First-principles data

r2SCAN gives an O atom (bonded to 3 Ga; 3.16 Å from the defect) at interstitial H (charge -1; as H on metal; nearest metals Ga at 1.7 Å, Ga at 1.9 Å, Ga at 2.8 Å, Ga at 3.2 Å and Ga at 3.3 Å) in amorphous Ga2O3 (remark: not checked against measurements; a learned potential made the glass; usually not the lowest form at this charge; without the cell's charged background, about 0.2 eV higher per unit of positive charge; with the core hole its sign may differ) an initial-state contribution to the O 1s binding energy shift from the average over O atoms in the defect-free film of 0.02 eV and an O 1s BE shift (initial state only, same atom, defective minus pristine) of -0.04 eV.

r2SCAN predicts that an O atom (bonded to 2 In and 1 Ga; 3.03 Å from the defect) at interstitial H (charge -1; as H on metal; nearest metals Ga at 1.7 Å, In at 2.3 Å, Ga at 2.9 Å, Ga at 3.2 Å and In at 3.3 Å) in In-Ga-O in the amorphous phase (In:Ga at. ratio 3:1) (remark: not checked against measurements; a learned potential made the glass; usually not the lowest form at this charge; without the cell's charged background, about 0.2 eV higher per unit of positive charge; with the core hole its sign may differ) has an initial-state contribution to the O 1s binding energy shift from the average over O atoms in the defect-free film of -0.43 eV and an O 1s BE shift (initial state only, same atom, defective minus pristine) of 0.16 eV.

r2SCAN predicts that an O atom (bonded to 4 In; 3.13 Å from the defect) at interstitial H (charge -1; as H on metal; nearest metals In at 1.8 Å, In at 1.9 Å, In at 2.1 Å, Zn at 3.1 Å and In at 3.4 Å) in In-Zn-O in the amorphous phase (In:Zn at. ratio 5:1) (remark: not checked against measurements; a learned potential made the glass; the structure isn't a minimum in HSE06; usually not the lowest form at this charge; without the cell's charged background, about 0.2 eV higher per unit of positive charge; with the core hole its sign may differ) has an initial-state contribution to the O 1s binding energy shift from the average over O atoms in the defect-free film of 0.16 eV and an O 1s BE shift (initial state only, same atom, defective minus pristine) of 0.05 eV.

r2SCAN gives an O atom (bonded to 3 Ga; 3.00 Å from the defect) at interstitial H (charge -1; as a hydroxyl; nearest metals Ga at 2.5 Å, Zn at 2.6 Å, Ga at 2.7 Å, Zn at 2.8 Å and Ga at 3.0 Å) in amorphous Ga-Zn oxide (Ga:Zn = 5:1) (remark: not checked against measurements; a learned potential made the glass; metals trap two of the electrons; without the cell's charged background, about 0.2 eV higher per unit of positive charge; with the core hole its sign may differ) an initial-state contribution to the O 1s binding energy shift from the average over O atoms in the defect-free film of 0.49 eV and an O 1s BE shift (initial state only, same atom, defective minus pristine) of 0.12 eV.

r2SCAN predicts that an O atom (bonded to 2 In and 1 Ga; 3.13 Å from the defect) at an O vacancy (charge 0; the missing O was bonded to 2 In and 1 Ga; nearest metals In at 1.5 Å, In at 1.8 Å, Ga at 2.2 Å, In at 3.6 Å and Ga at 3.7 Å) in amorphous indium gallium zinc oxide with an atomic ratio of In:Ga:Zn = 3:2:1 (remark: not checked against measurements; a learned potential made the glass; the structure isn't a minimum in HSE06; with the core hole its sign may differ) has an initial-state contribution to the O 1s binding energy shift from the average over O atoms in the defect-free film of -0.28 eV and an O 1s BE shift (initial state only, same atom, defective minus pristine) of 0.13 eV.

r2SCAN predicts that an O atom (bonded to 1 In and 2 Ga; 3.41 Å from the defect) at interstitial H (charge -1; as H on metal; nearest metals Zn at 1.8 Å, In at 1.9 Å, Ga at 2.9 Å, Zn at 2.9 Å and In at 3.1 Å) in amorphous indium gallium zinc oxide with an atomic ratio of In:Ga:Zn = 1:4:1 (remark: not checked against measurements; a learned potential made the glass; usually not the lowest form at this charge; without the cell's charged background, about 0.2 eV higher per unit of positive charge; with the core hole its sign may differ) has an initial-state contribution to the O 1s binding energy shift from the average over O atoms in the defect-free film of -0.02 eV and an O 1s BE shift (initial state only, same atom, defective minus pristine) of -0.17 eV.

r2SCAN predicts that an O atom (bonded to 3 Ga; 2.95 Å from the defect) at an O vacancy holding two H (charge 0; as two H on metals; the missing O was bonded to 3 Ga; nearest metals Ga at 1.9 Å, Ga at 2.0 Å, Ga at 2.1 Å, Ga at 3.7 Å and Ga at 3.9 Å) in In-Ga-O in the amorphous phase (In:Ga at. ratio 1:5) (remark: not checked against measurements; a learned potential made the glass; with the core hole its sign may differ) has an initial-state contribution to the O 1s binding energy shift from the average over O atoms in the defect-free film of 0.84 eV and an O 1s BE shift (initial state only, same atom, defective minus pristine) of 0.07 eV.